{"formula": "Sc6Zn6SnPb2", "sg": "C2/m, no. 12", "case": "under 9 GPa", "xc": "TM", "D(E) averaged from about 0.4 eV below to about 0.4 eV above E_F [states/eV per atom]": 0.694}
{"formula": "CaZn7O12", "sg": "Im-3, no. 204", "xc": "HLE17", "D(E) averaged from about 0.4 eV below to about 0.4 eV above E_F [states/eV per atom]": 1.044}